zircon-type HfSiO4, vanadium-for-Hf substitution, charge -2, spin 3/2, about C2v symmetry, nucleus: V with 6 O at 2.12 to 2.22 Å, part of the defect and with the most spin; r2SCAN on HSE06 geometries (remark: not checked against measurements); quadrupole coupling constant e²qQ/h for ⁵¹V: 2.68 MHz
4H-SiC, Mg-for-Si substitution complexed with a vanadium-for-Si substitution, 4H polytype, charge -2, spin 1/2, on the quasi-cubic site of Si and the quasi-cubic site of Si, about C1 symmetry, nucleus: V with 4 C at 1.85 to 2.01 Å, part of the defect and with the most spin; r2SCAN on HSE06 geometries (remark: not checked against measurements); quadrupole coupling constant e²qQ/h for ⁵¹V: -3.87 MHz